compound  space group  theory  formation energy per atom [eV/atom]
TiVN  P4/nmm  PBEsol  -1.3
CaY₂InN  P4/mmm  rSCAN  -1.1